[RPBE//r2SCAN+rVV10] clean Si(111)-(2×2) with adatoms, neutral S atom on Si's site, 1.54 nm² cell (remark: r2SCAN+rVV10 missed its lab check; includes a rearrangement of the surface; the dopant has lost some of that site's bonds): L6-to-adatom-site segregation energy, negative if favourable = -1.75 eV
[RPBE//r2SCAN+rVV10] bare GaN(000-1)-2×2 surface with Ga adatoms, neutral Ca atom on Ga's site, 1.05 nm² cell (remark: r2SCAN+rVV10 missed its lab check; the polar slab has an unscreened field): L6-to-adatom-site segregation energy, negative if favourable = -4.13 eV, 6th-to-2nd-layer segregation energy, negative when segregation is favoured = -2.47 eV, E_seg(6→4), negative = favourable = -0.20 eV